Formula, Symmetry, Theory, C33 [GPa], C44 [GPa], Poisson's ratio (Voigt–Reuss–Hill average), Polycrystalline P-wave velocity [km s⁻¹], Transverse acoustic velocity vT in polycrystalline form [km s⁻¹], Elastic Debye temperature θD [K]
ordered CsMgP0.5As0.5, P4mm, GGA-PBEsol, 23.82, 14.03, 0.186, 3.370, 2.094, 223.7